Computed values

| crystal | case | method | N(E) within ~0.2 eV of EF [states/eV per atom] |
|---|---|---|---|
| CuTaZn2 | slab model of the (110) surface, about 8 Å thick, with Au for the outermost Cu | PBEsol | 0.381 |